DFT results

We ran PBEsol on Si: silicon with 1 B and 1 H added, and 3 Si removed, structure 3a16ed and found that its energy from the start is -1.67 eV. We ran r²SCAN on HfO2: polar orthorhombic HfO2 with 5 H added, in charge state +1, structure d65b38 and found that its energy from the start is -0.72 eV. When Al2O3: α-Al2O3 with 2 N added and 1 O removed, in charge state −2, structure a189a6 is calculated with r²SCAN, the energy from the start is 0.10 eV. We ran PBEsol on the MgO supercell with 2 extra B, 1 extra C and 1 missing Mg (q = −2, structure 522686) and found that its energy from the start is 0.14 eV. When Cu: the Cu(111) surface with 2 Cu and 1 Si added, structure da077e is calculated with r²SCAN, the energy from the start is -0.01 eV. We ran PBEsol on SiC: 4H-SiC with 2 Al and 3 C added, and 2 Si removed, in charge state −1, structure fce073 and found that its energy from the start is -6.40 eV. When SiO2: α-quartz with 1 B, 1 Na and 1 H added, and 1 O removed, in charge state +2, structure c4ad20 is calculated with PBEsol, the energy from the start is -3.43 eV. When MoSe2: monolayer MoSe2 with 1 F, 2 Mo, 1 O and 2 H added, structure bd03e0 is calculated with PBEsol, the energy from the start is -0.61 eV.